compound & space group & method & remark & energy of mixing ΔE$_{mix}$ (reference states: Ag$_4$Al$_3$ and Pd$_4$Al$_3$, both in space group Immm) [meV/atom] \\
\hline
Ag$_2$Pd$_2$Al$_3$ & Imm2, No. 44 & DFT (r2SCAN) & doubtful: the cell and its end members may not have kept one structure & -29.72 \\